First-principles data

r2SCAN, against HSE06's band edges run on GeSi3O8 (space group P3221), interstitial C finished: defect's donor level, below the conduction-band bottom = 4.54 eV, defect's acceptor level, above the valence-band top = 4.99 eV, defect's deepest level, from the nearer band edge = 2.43 eV
r²SCAN run on SrBe2P2 (space group I4/mmm, tetragonal), (103) facet finished: ionization potential = 4.12 eV
PBEsol run on Ni5B2 (space group C2/c), (111) surface, no spin finished: work function = 4.68 eV
r²SCAN run on Mg2FeIr5B2 (space group P4/mbm, tetragonal), (110) facet (remark: on (110), O next to Mg, H to Ir) finished: barrier to splitting adsorbed H2O in r2SCAN = 0.04 eV, energy of H2O's fragments side by side in r2SCAN = -2.06 eV, transition-state energy for splitting H2O in r2SCAN = -0.934 eV
HSE06 run on GdScO2 (space group R-3m, rhombohedral) finished: calculated least direct gap = 0.84 eV
r2SCAN+rVV10 run on Sb2AsTe (space group R-3m), (11-23) surface finished: work function = 4.37 eV
a fit to the RPA's screening (on r2SCAN's bands) run on Bi3InS6 (space group P2_1/m, monoclinic) finished: inverse range of the screening = 1.23 Å⁻¹
r2SCAN+U run on Gd3CuO6 (space group P-1, triclinic) finished: calculated gap's slope with the logarithm of the volume = -1.46 eV, gap's slope with pressure = 11.2 meV per GPa, calculated least direct gap's slope with the logarithm of the volume = -2.14 eV, growth of the moments for 1% more volume = 0.02 %
r2SCAN+rVV10 run on Tl2SnTe3 (space group Pnma, orthorhombic), (120) facet (remark: perhaps lowered by a distortion) finished: surface energy = 0.36 J/m²
the study of a defect in HSE06 (with r2SCAN+rVV10's lattice and size correction) run on zinc-blende MgSe (space group F-43m), Fe on Mg's site finished: defect's donor level by HSE06, below the conduction-band bottom = 2.74 eV, defect's deepest level by HSE06, from the nearer band edge = 0.92 eV
r²SCAN run on Ce4Rh12Si (space group Im-3m, cubic), (211) facet finished: work function = 3.63 eV
r2SCAN+rVV10 run on ordered Hf0.75Zr0.25O2 (space group I-42m, tetragonal) finished: energy of formation = -3.81 eV per atom
a fit to the RPA's screening (on r2SCAN's bands) run on Ag2InAlSe4 (space group I-4) finished: inverse range of the screening = 1.19 Å⁻¹
r²SCAN run on Y5ZrNbO12 (space group P1, triclinic) finished: volume = 13.2 Å³ per atom
r²SCAN run on Sr(NO3)2 (space group Pa-3, cubic) finished: density = 3.00 g/cm³, energy above competing phases = -354 meV/atom, cohesive energy = 4.33 eV/atom [experiment: density = 2.99 g/cm³ (288 to 298 K)]
r²SCAN run on LuRh3B (space group Pm-3m) finished: density = 11.56 g/cm³, energy above competing phases = -53 meV/atom, cohesive energy = 6.22 eV/atom, states at Fermi level = 0.62 per eV per atom